DFT results

[hybrid DFT (HSE06)] α-quartz SiO₂ in P3₂21, trigonal, Sn-vacancy pair (Sn_Si–V_O), charge -1, spin 1/2, about C1 symmetry, nucleus: Sn with 3 O at 2.02 to 2.04 Å, part of the defect and with the most spin: integrated spin magnetization in the atom's Voronoi volume = 0.351 electrons, Ns↑ − Ns↓ in the atom's PAW sphere = 0.168 electrons, integrated p spin density inside the atomic PAW sphere = 0.091 electrons, d-projected spin magnetization within the atom's PAW sphere = 0.028 electrons, f-orbital spin population in the atom's PAW sphere = 0.004 electrons
[LAK on r²SCAN geometries] amorphous InGaZnO₄ (a-InGaZnO₄), Ga atom (bonded to 4 O; 3.87 Å from the defect) at an O vacancy holding one H (charge +1; as H on metal; the missing O was bonded to 1 In and 3 Ga; nearest metals Ga at 2.0 Å, Ga at 2.3 Å, Ga at 2.4 Å, In at 2.5 Å and Ga at 3.7 Å) (remark: such values missed their lab check; a learned potential made the glass): C_Q (e²qQ/h) of ⁷¹Ga = -14.1 MHz